Computed values

| Crystal | Case | Theory | Remark | Result |
|---|---|---|---|---|
| missing O atom with H added, near the boundary of amorphous HfO₂ on amorphous In₃GaZn₂O₈ | a-In₃GaZn₂O₈ side of interface 2, d = 0.5 Å | HSE06 | one site in one model; the passivant doesn't stay bonded at the defect | net spin moment (charge state +3) 0.00 μB; length of the H atom's shortest bond, to O (charge state +3) 0.992 Å; intrinsic atomic orbital (IAO) charge of the H atom (charge state +3) 0.37 e |
| N-containing SiO₂ on Si(110) | Si dangling bond (backed by three Si, a centre of the Pb family) near the interface, depth in Si = 0.8 Å, relative to interface 1 | HSE06 | one site in one model | net spin moment (charge state +1) 0.00 μB; length of the Si atom's shortest bond, to Si (charge state +1) 2.301 Å; intrinsic atomic orbital (IAO) charge of the Si atom (charge state +1) 0.13 e |